DFT results

At the rev-vdW-DF2 level, adsorbed H2 on Mo(111) shows a vibrational zero-point energy change accompanying adsorption of 0.09 eV, an adsorbate net charge from Bader charge analysis of -0.16 e, a ΔΦ_ads at an area of 1.2 nm² per adsorbate of -0.05 eV and a top harmonic vibrational frequency of the adsorbed species of 2717 cm⁻¹.